Calculated properties

At the HSE06 on r2SCAN geometries level, an O atom (bonded to 2 In and 1 Ga; 2.88 Å from the defect) at interstitial H (charge -1; as H on metal; nearest metals Zn at 1.7 Å, In at 1.9 Å, Zn at 2.4 Å, In at 3.1 Å and Ga at 3.5 Å) in amorphous InGaZnO4 (remark: such values missed their lab check; a learned potential made the glass; usually not the lowest form at this charge) shows a quadrupole coupling C_Q of ¹⁷O of 4.61 MHz.